Crystal	Space group	Case	Method	Remark	Result
CoRhIrV	Pmmm, orthorhombic	at 4 GPa	r²SCAN	-	DOS near E$_{F}$ (about ±0.2 eV) 0.520 states/eV per atom; average v$_{F}$ 4.520 10⁵ m/s
Cu$_{8}$PtMn$_{2}$	C2/m, monoclinic	-	GGA-PBEsol	not the ground state	average volume per atom 12.1 Å³ per atom
NbTiSi$_{4}$	F222, orthorhombic	-3.6% axial strain along [010] at fixed cross-section	GGA-PBEsol	-	calculated E$_{g}$ 0.00 eV
Ni$_{4}$Y$_{3}$As$_{4}$	Immm, orthorhombic	-	optB88-vdW	-	calculated E$_{g}$ 0.00 eV
Cu$_{2}$Au$_{9}$Mn	P4/mmm, tetragonal	-	r²SCAN	-	net magnetization 0.38 μB/atom
CuSc$_{6}$TeSe	P$\bar{6}$2m, hexagonal	-	HSE	doubtful: it includes the strain energy of another functional's geometry	energy relative to the P$\bar{6}$ ordering 2.350 meV per atom
AlLuLa$_{2}$O$_{6}$	I4/m, tetragonal	-	SCAN+rVV10	-	average volume per atom 12.5 Å³ per atom
SnGaRu$_{4}$Sc$_{2}$	P4/mmm, tetragonal	-	PET-MAD-S 1.6 (machine-learned potential)	without LO-TO splitting	top zone-centre optical mode 275 cm^-1